[transition-state theory on rev-vdW-DF2//r2SCAN+rVV10] OH-terminated α-cristobalite SiO2(101), 4.9 single SiOH/nm², reaction O-WCl4* + BH3 → O-WHCl3* + BH2Cl (ligand swap with a co-reactant; following O-H* + WCl5 → O-WCl4* + HCl; the grafted W is bonded to one O and one OH of the surface), 1.63 nm² cell (remark: not checked against measurements; a lower path may exist; the products lie above the transition state): log10 of the number of barrier crossings per second per free site from the gas at 1 Torr, 300 °C = 5.1, log10 of the number of barrier crossings per second per free site from the gas at 1 Torr, 400 °C = 5.0, common logarithm of the rate constant in s⁻¹ for the adsorbed reactant to cross the barrier at 100 °C = 4.0, common logarithm of the rate constant in s⁻¹ for the adsorbed reactant to cross the barrier at 200 °C = 6.2, common logarithm of the rate constant in s⁻¹ for the adsorbed reactant to cross the barrier at 300 °C = 7.6, common logarithm of the rate constant in s⁻¹ for the adsorbed reactant to cross the barrier at 400 °C = 8.6
[transition-state theory on RPBE//r2SCAN+rVV10] amorphous Si3N4 terminated with 4.3 F atoms and 4.3 NH groups per nm², etch step (*N)3SiF + H(g) → (*N)2SiHF + *N• (H• breaking the Si-N back bond, from the Si side), at a site with one Si that starts bonded to F at 1.58, N at 1.73, N at 1.77 and N at 1.80 Å, whose 1.80 Å bond breaks, 1.16 nm² cell (remark: r2SCAN+rVV10 missed its lab check on barriers; a lower path may exist; its edge-sharing tetrahedra may be unusually reactive; one patch of a glass that a learned potential made; one site of one small amorphous model; semilocal DFT tends to lower or remove radicals' barriers; the surface is metastable, as it has a lower form): decadic logarithm of the barrier-crossing frequency per vacant site in s⁻¹ from the gas at 1 Torr and 25 °C = -2.8, decadic logarithm of the barrier-crossing frequency per vacant site in s⁻¹ from the gas at 1 Torr and 250 °C = 0.5, decadic logarithm of the barrier-crossing frequency per vacant site in s⁻¹ from the gas at 1 Torr and 600 °C = 2.2
[transition-state theory on HSE06-D3(BJ)//r2SCAN+rVV10 with a CCSD(T) cluster correction] H-terminated Si(100)-(2×1) with one H per dimer atom, reaction Si-H* + BMe3 → Si-BMe2* + CH4 (ligand exchange on a hydrogen-ended surface), 1.18 nm² cell (remark: not checked against measurements): log10 of the number of barrier crossings per second per free site from the gas at 1 Torr and 100 °C = -12.2, log10 of the number of barrier crossings per second per free site from the gas at 1 Torr and 200 °C = -9.6, log10 of the number of barrier crossings per second per free site from the gas at 1 Torr and 300 °C = -7.9, log10 of the number of barrier crossings per second per free site from the gas at 1 Torr and 400 °C = -6.7, lg(k/s⁻¹) for passage over the barrier from the adsorbed state at 100 °C = -5.5, lg(k/s⁻¹) for passage over the barrier from the adsorbed state at 200 °C = -2.1
[transition-state theory on RPBE//r2SCAN+rVV10] Ge(110) with a single hydrogen atom chemisorbed on each first-layer germanium atom, etch step (*Ge)(*GeH)2GeH + HCl(g) → (*GeH)2GeHCl + *GeH (HCl breaking the Ge-Ge back bond), 1.36 nm² cell (remark: r2SCAN+rVV10 missed its lab check on barriers): decadic logarithm of the barrier-crossing frequency per vacant site in s⁻¹ from the gas at 1 Torr and 25 °C = -32.9, decadic logarithm of the barrier-crossing frequency per vacant site in s⁻¹ from the gas at 1 Torr and 250 °C = -17.3, decadic logarithm of the barrier-crossing frequency per vacant site in s⁻¹ from the gas at 1 Torr and 600 °C = -8.9